Simulation summary

compound	space group	case	measured	theory	remark	result
Ti2HfCN2	P3m1	-	-	PET-OMAD-S (machine-learned potential)	-	elastic stiffness c44 191.7 GPa
β-Si3N4	-	(10-10) biaxial strain, ε_∥ = +2%, ε_⊥ = 0	unstrained Si3N4 (c (cubic), Fd-3m): band gap = 4.8 eV	HSE06@PBE	-	calculated minimum direct band gap 5.760 eV
Ga4TeSe3	P-3m1	ordered P-3m1 structure with 17% unlike-atom pairs	-	r2SCAN+D3(BJ)	-	V/N 25.9 Å³/atom
InGaS2	P-6m2	-	-	vdW-DF-cx	-	electron effective mass m* 0.15 mₑ
VRuSi	F-43m	fixed VNiSi cell	-	LDA	-	DOS within ~0.2 eV of E_F 1.302 states/eV per atom; Fermi-surface average of v_F 2.653 10⁵ m/s
SiSe2	Ibam	under biaxial strain of -1.5% in the (100) plane	-	PBE+D3(BJ)	-	largest Si–ligand distance in the first coordination shell 2.292 Å; strain along the (100) plane normal 0.797 %
InGa2AlAs4	Cm	-	-	GW (G0W0@PBE)	-	calculated minimum direct band gap 1.464 eV
Cs2AgAsBr6	P4/mmm	-	-	PET-MAD-S 1.6 (machine-learned potential)	without LO-TO splitting	highest optical phonon frequency at Γ 168 1/cm